DFT results

PBE0-D3(BJ)//ωB97X-D3(BJ) gives the dissociation of gaseous La(OAc)₃ into La(OAc)₂ and OAc (remark: not checked against measurements) a bond dissociation energy at 0 K of 5.72 eV.
ωB97M-V//ωB97X-D3(BJ) gives the gas-phase dissociation Zr(OMe)4(SMe2) → Zr(OMe)4 + Me2S (remark: not checked against measurements) a bond dissociation energy at 0 K of 0.38 eV.